DFT results

polar orthorhombic (Pca21) Hf0.5Zr0.5O2 with In on 12.5% of the cation sites and compensating vacancies on 3.12% of the O sites, stress-free, one quasi-random Hf14Zr14In4O62 cell by hybrid DFT (HSE06) (remark: not checked against measurements) → tr(ε∞)/3 4.45
tetragonal (P42/nmc) HfO2 with La on 6.25% of the cation sites and Ta on 6.25% of the cation sites, stress-free, one quasi-random Hf28La2Ta2O64 cell by hybrid DFT (HSE06) (remark: not checked against measurements; the tetragonal cell is distorted, and is tetragonal only on average) → tr(ε∞)/3 4.45
P42/nmc tetragonal HfO2, Cr on 6.25% of cation sites, compensating O vacancies on 1.56% of O sites, fully relaxed, single Hf30Cr2O63 SQS by r²SCAN+rVV10 (remark: not checked against measurements; the tetragonal cell is distorted, and is tetragonal only on average) → tr(ε∞)/3 4.71
tetragonal P42/nmc HfO2 with Ti substituting 12.5% of the cations, epitaxially strained to the (111) plane of the polar phase at 0% biaxial strain, in its own lowest-energy orientation, single Hf28Ti4O64 SQS by DFT (PBEsol) (remark: not checked against measurements; the tetragonal cell is distorted, and is tetragonal only on average) → tr(ε∞)/3 5.31
tetragonal (P42/nmc) Hf0.5Zr0.5O2 with N on 9.38% of the anion sites and compensating vacancies on 4.69% of the O sites, stress-free, one quasi-random Hf16Zr16O55N6 cell by DFT (r2SCAN) (remark: not checked against measurements) → tr(ε∞)/3 5.19
monoclinic HfO2 (P21/c) alloyed with Lu and Nb at 12.5% and 12.5% of the metal sites, respectively, fully relaxed, single Hf24Lu4Nb4O64 SQS by r²SCAN+rVV10 (remark: not checked against measurements) → tr(ε∞)/3 4.77
La,Ti-codoped t-ZrO2 (P42/nmc) with 6.25% La and 3.12% Ti on the cation sublattice and 1.56% of O sites vacant for charge compensation, fully relaxed, single Zr29La2TiO63 SQS by DFT (LDA) (remark: not checked against measurements) → tr(ε∞)/3 5.55
tetragonal (P42/nmc) Hf0.5Zr0.5O2 with Be on 6.25% of the cation sites and compensating vacancies on 3.12% of the O sites, stress-free, one quasi-random Hf15Zr15Be2O62 cell by DFT (r2SCAN) (remark: not checked against measurements; the tetragonal cell is distorted, and is tetragonal only on average) → tr(ε∞)/3 4.67
tetragonal (P42/nmc) HfO2, clamped to the polar phase's (111) plane at +1% biaxial strain, in its own lowest orientation by r²SCAN+rVV10 (remark: not checked against measurements) → tr(ε∞)/3 4.75
tetragonal (P42/nmc) Hf0.5Zr0.5O2 with Ca on 3.12% of the cation sites and compensating vacancies on 1.56% of the O sites, clamped to the polar phase's (111) plane at +1% biaxial strain, in its own lowest orientation, one quasi-random Zr16Hf15CaO63 cell by DFT (r2SCAN) (remark: not checked against measurements; the tetragonal cell is distorted, and is tetragonal only on average) → tr(ε∞)/3 4.82
orthorhombic Pca2_1 Hf0.5Zr0.5O2 with Gd and Ga on 3.12% and 3.12% of the cation sites and compensating V_O on 1.56% of the O sites, fully relaxed, single Hf15Zr15GdGaO63 SQS by r²SCAN+rVV10 (remark: not checked against measurements) → tr(ε∞)/3 4.84
polar orthorhombic (Pca21) ZrO2 with Sn on 12.5% of the cation sites, fully relaxed, single Zr28Sn4O64 SQS by DFT (LDA) (remark: not checked against measurements) → tr(ε∞)/3 5.45
polar orthorhombic (Pca21) Hf0.5Zr0.5O2 with Cr on 18.8% of the cation sites and compensating vacancies on 4.69% of the O sites, fully relaxed, single Hf13Zr13Cr6O61 SQS by hybrid DFT (HSE06) (remark: not checked against measurements) → tr(ε∞)/3 4.54
tetragonal P42/nmc Hf0.5Zr0.5O2 with Ce substituting 12.5% of the cations, epitaxially strained to the (111) plane of the polar phase at +2% biaxial strain, in its own lowest-energy orientation, single Hf14Zr14Ce4O64 SQS by DFT (PBEsol) (remark: not checked against measurements; the tetragonal cell is distorted, and is tetragonal only on average) → tr(ε∞)/3 5.67
monoclinic (P21/c) Hf0.5Zr0.5O2 with Al on 3.12% of the cation sites, Ga on 3.12% of the cation sites and compensating vacancies on 1.56% of the O sites, stress-free, one quasi-random Hf15Zr15AlGaO63 cell by hybrid DFT (HSE06) (remark: not checked against measurements) → tr(ε∞)/3 4.31
m-HfO2 (space group P21/c) with substitutional Ta at 12.5% of cation sites and N at 6.25% of anion sites, fully relaxed, single Hf28Ta4O60N4 SQS by DFT (PBEsol) (remark: not checked against measurements) → tr(ε∞)/3 5.34